Calculated properties

Substitutional Ru on the Ag site in chalcopyrite AgAlTe2 (doped with 10% ruthenium) was studied in DFT (PBEsol), where its total spin magnetic moment of the cell equals 3 μ_B and its largest local magnetic moment (spin contribution) equals 1.693 μ_B.